Simulation summary

Compound; Symmetry; Case; Method; Remark; Result
AlTi; No. 123; boron trapped by the aluminum vacancy, B with 8 Ti and 4 Al neighbors, incl. vacancy formation, μ_B from B2H6 with H2 released, μ_Al from pure Al; r²SCAN+rVV10 on rescaled r²SCAN geometries; "not checked against measurements; run without spin, though r2SCAN would give the crystal moments"; "solution energy (without zero-point energy) 1.79 eV; solution energy (with zero-point energy from r2SCAN) 1.38 eV"
AlRu; No. 221; boron trapped by the ruthenium vacancy, B with 7 Ru and 1 Al neighbors, one Al leaving its site to form the antisite Al_Ru, incl. vacancy formation, μ_B from B2H6 consumed and H2 released, μ_Ru from pure Ru; r²SCAN; not checked against measurements; "solution energy (without zero-point energy) 1.96 eV; solution energy (with zero-point energy) 1.57 eV"
NZr; No. 225; nickel on the zirconium site; PBEsol on r²SCAN geometries; not checked against measurements; solution energy (against bulk Ni and bulk Zr) 4.12 eV
HfN; Fm-3m; interstitial Ni; RPBE on r²SCAN geometries; "not checked against measurements; it pushes an atom of N off its site"; solution energy (against bulk Ni) 5.84 eV
MoSi2; No. 139; ruthenium on the silicon site; optB86b-vdW on r²SCAN geometries; "not checked against measurements; may not be converged with the cell's size"; solution energy (against bulk Ru and bulk Si) 3.31 eV
Si3Ti5; No. 193; sodium on the titanium site, most favorable crystallographically distinct site; r²SCAN; not checked against measurements; solution energy (against bulk Na and bulk Ti) 2.92 eV
La_i in amorphous Al2SiO5; -; q = +3, E_F = E_g/2 above the VBM, average of the lowest-energy sites of all cells; DD-PBE0 on r²SCAN geometries; "not checked against measurements; a learned potential made the glass"; solution energy (against a free La atom) -9.09 eV
NTa; No. 189; chlorine trapped by the nitrogen vacancy, Cl with 5 Ta and 4 N neighbors, incl. vacancy formation, μ_Cl from HCl with H2 released, μ_N from pure N; r²SCAN; not checked against measurements; "solution energy (without zero-point energy) 7.73 eV; solution energy (with zero-point energy) 7.76 eV"
densified a-SiO2 with one extra Na atom; -; q = +1, E_F = E_g/2 above the VBM, average of the lowest-energy sites of all cells; DD-PBE0 on r²SCAN geometries; "not checked against measurements; the glass is a bond-switching model"; solution energy (against a free Na atom) -3.36 eV
Ta4N3; I4/mmm; Ru on Ta's site, an ordered alloy, the lowest of the inequivalent sites, rich limits set by the pure elements or spontaneous vacancies, ignoring other compounds; RPBE on r²SCAN geometries; not checked against measurements; "solution energy (Ta-rich, Ru from bulk Ru) 1.89 eV; solution energy (N-rich, Ru from bulk Ru) 1.80 eV"
Si2W; No. 139; boron trapped by the silicon vacancy, relative to the vacancy-free host, B adjacent to 5 Si and 5 W, B2H6 as B source and H2 as by-product, pure Si as reservoir for the removed Si; RPBE on rescaled r²SCAN geometries; "not checked against measurements; vacancy energies converge slowly with the cell's size in this crystal"; "solution energy (without zero-point energy) 1.52 eV; solution energy (with zero-point energy from r2SCAN) 1.15 eV"
Ta2N; P-31m; Sn on N's site, the lowest of the inequivalent sites, rich limits set by the pure elements or spontaneous vacancies, ignoring other compounds; RPBE on r²SCAN geometries; not checked against measurements; "solution energy (Ta-rich, Sn from bulk Sn) 7.05 eV; solution energy (N-rich, Sn from bulk Sn) 9.40 eV"